AgCu5 (Cmmm), Au substituting for Cu (Au_Cu) (site 2 of 3), substituted fraction x = 1/30 by PBEsol -> near-Fermi-level density of states (DOS, window half-width ≈ 0.4 eV) 0.293 states/eV per atom